Computed values

WMoS4 (space group Amm2), holes; r2SCAN with spin–orbit coupling (remark: The undoped crystal's own electrons and holes change the coefficient by 10 μV/K or more up to 10¹⁸ per cm³ at 900 K, and the second set's often at heavier doping and lower temperature too. Those values hang on the gap, and on giving electrons and holes the same relaxation time. r2SCAN usually makes a gap too narrow. HSE06 gives these bands a gap of 1.49 eV); Seebeck coefficient at room temperature and a carrier concentration of 1e+18 cm⁻³ 459 μV K⁻¹; Seebeck coefficient at room temperature and a carrier concentration of 1e+19 cm⁻³ 265 μV K⁻¹; Seebeck coefficient at room temperature and a carrier concentration of 1e+20 cm⁻³ 99 μV K⁻¹; Seebeck coefficient at room temperature and a carrier concentration of 1e+21 cm⁻³ 26 μV K⁻¹
GdNi2B2C (gadolinium nickel borocarbide) (space group I4/mmm); DFT-PBEsol; resistivity ρ at 300 K 23.0 micro-ohm cm
Ag4Zn5 (space group I4/mmm); DFT-r2SCAN; phonon energy ħω below which 50% of the resistivity ρ(77 K) arises 9.5 meV
HgAl2Te4 (space group I-4), holes; HSE06 with spin–orbit coupling; Seebeck coefficient at 600 K and a carrier concentration of 1e+18 cm⁻³ 570 μV K⁻¹; Seebeck coefficient at 600 K and a carrier concentration of 1e+19 cm⁻³ 378 μV K⁻¹; Seebeck coefficient at 600 K and a carrier concentration of 1e+20 cm⁻³ 213 μV K⁻¹; Seebeck coefficient at 600 K and a carrier concentration of 1e+21 cm⁻³ 89 μV K⁻¹
Ca4(CN2)N2 (space group Pnma), electrons; HSE06 with spin–orbit coupling; peak τ-scaled power factor σS²/τ at room temperature 3.0 ×10¹⁰ W/(m K² s); peak τ-scaled power factor σS²/τ at 600 K 8.0 ×10¹⁰ W/(m K² s); peak τ-scaled power factor σS²/τ at 900 K 13 ×10¹⁰ W/(m K² s)
Na2Se2 (disodium diselenide) (space group P6_3/mmc); r2SCAN+rVV10; Se–Se nearest-neighbor distance 2.44 Å; nearest-neighbour Na–Se distance 2.94 Å
rock-salt silver monobromide (space group Fm-3m); DFT-r2SCAN; per-axis rms displacement of Ag atoms from equilibrium at 298 K 0.177 Å; per-axis rms displacement of Br atoms from equilibrium at 298 K 0.163 Å
RuOF3 (space group P2_12_12_1), absolute temperature 300 K; DFT-r2SCAN; phonon frequency below which 50% of the heat is carried 56 1/cm; phonon frequency below which 90% of the heat is carried 184 1/cm